First-principles data

1. solution-phase oxidation by HO2⁻ of the Si–Ge linkage in Si(GeH3)F2–GeH3 (a cluster mimicking SiGe, with water as solvent), 3 more waters included explicitly, 1 mol dm⁻³ etchant, oxidation proceeds stepwise: B3LYP-D4/C-PCM (remark: this method missed its lab check; another path, with a much lower barrier, may be taken instead; ωB97M-V's barriers for Ge and SiGe are far above those from measured etch rates) G(top) − G(bottom) at 25 °C for the two points that set the ωB97M-V barrier 14.8 kJ/mol